Calculated properties

Calculations on an ordered monolayer of the thiol C12H10S (R-SH → RS* + ½ H2, R = biphenyl-4-yl) on unmodified copper (100) (molecular coverage 5.26 nm⁻², 2 per periodic cell) with optB88-vdW on rev-vdW-DF2 geometries (remark: not checked against measurements; without the metal adatoms that real thiolates bind) yield a reaction energy per molecule relative to the uncoated surface and gas-phase molecules (negative = favorable) of -2.17 eV.